First-principles data

crystal; case; functional; substitution energy E_sub [eV]
Sn2ZrS6; Sb_Sn center in a sheet, 1 of 6 replaced; GGA-PBE; 0.68